Simulation summary

PBE0-D3(BJ) gives the gas-phase reaction [IrCl(cod)]2 → 2 IrCl(cod) (cod: 1,5-cyclooctadiene) (remark: not checked against measurements) a dissociation enthalpy at 298 K of 255.4 kJ/mol.